Computed values

We ran r2SCAN-D4/SMD//B3LYP-D4 with no outer waters on the aqueous ligand substitution [MoOF(OH)$_{2}$(H$_{2}$O)$_{2}$] + HF → [MoOF$_{2}$(OH)(H$_{2}$O)$_{2}$] + H$_{2}$O (remark: not checked against measurements, and ωB97M-V/SMD's mean absolute error on binding constants is 8.1 log units; a structure keeps a stray imaginary mode) and found that its log_10 K (25 °C) is 5.6.